Computed values

With WC, we obtain for ordered AlAs0.5Sb0.5 (F-43m, cubic) (remark: doubtful: it includes the strain energy of another functional's geometry) a total energy with respect to the P-4m2-ordered phase of 6.243 meV/atom. With r2SCAN meta-GGA, we obtain for GaBP2 (P-4m2, tetragonal) (Pmm2 chemical order, 33% hetero-pairs) a total energy with respect to the P-4m2-ordered phase of 0.000 meV/atom. With GFN1-xTB (tight binding), we obtain for CuPt-ordered Al0.5Ga0.5As a total energy with respect to the P-4m2-ordered phase of 4.969 meV/atom. With HSE06 hybrid DFT, we obtain for ordered GaP0.5As0.5 (F-43m, cubic) (remark: doubtful: it includes the strain energy of another functional's geometry) a total energy with respect to the P-4m2-ordered phase of 1.555 meV/atom. Calculations on ordered Ga0.25Al0.75Sb (I212121, orthorhombic) with MACE-MPA-0 (machine-learned potential) yield a total energy with respect to the P-4m2-ordered phase of -0.435 meV/atom. With DFT (PBE), we obtain for ordered In0.5Ga0.5Sb (F-43m, cubic) a total energy with respect to the P-4m2-ordered phase of 5.710 meV/atom. With SevenNet-l3i5 (machine-learned potential), we obtain for Hg4S3Te (P-4m2) (Pmm2 order) a total energy with respect to the P-4m2-ordered phase of 0.000 meV/atom. Calculations on ordered Zr0.25Hf0.75O2 (C2/m, monoclinic) with DFT (PBE) yield a total energy with respect to the P-4m2-ordered phase of 0.325 meV/atom. With Stillinger-Weber (force field), we obtain for ordered ZnS0.5Se0.5 (R3m, rhombohedral) a total energy with respect to the P-4m2-ordered phase of 1.908 meV/atom. With SCAN, we obtain for ordered Al0.5In0.5Sb (R3m, rhombohedral) (remark: doubtful: it includes the strain energy of another functional's geometry) a total energy with respect to the P-4m2-ordered phase of 6.658 meV/atom. With HSE06 hybrid DFT, we obtain for ordered MgS0.5Se0.5 (F-43m, cubic) (remark: doubtful: it includes the strain energy of another functional's geometry) a total energy with respect to the P-4m2-ordered phase of 2.310 meV/atom. Calculations on InAlP2 (Ima2) with r2SCAN+D3(BJ) yield a total energy with respect to the P-4m2-ordered phase of 7.707 meV/atom. Calculations on PbSiGe2 (Ima2, orthorhombic) (ordered Ima2 structure) with r2SCAN meta-GGA (remark: doubtful: it includes the strain energy of another functional's geometry) yield a total energy with respect to the P-4m2-ordered phase of 12.43 meV/atom. Calculations on ordered CdSe0.5S0.5 (R3m, rhombohedral) with DFT (PBE) yield a total energy with respect to the P-4m2-ordered phase of 1.939 meV/atom. With DFT (PBE), we obtain for Rb3K3Ag2O2 (Pmmm) a total energy with respect to the P-4m2-ordered phase of -1.924 meV/atom. Calculations on ordered AlP0.5As0.5 (F-43m, cubic) with r2SCAN meta-GGA (remark: doubtful: it includes the strain energy of another functional's geometry) yield a total energy with respect to the P-4m2-ordered phase of 1.601 meV/atom. With LAK, we obtain for ordered Zr1.5Ti1.5InC (P4mm, tetragonal) (remark: doubtful: it includes the strain energy of another functional's geometry) a total energy with respect to the P-4m2-ordered phase of 5.504 meV/atom. Calculations on Sc2Ru3Cu3C2 (P4mm) with DFT (PBE) (remark: doubtful) yield a total energy with respect to the P-4m2-ordered phase of -15.86 meV/atom.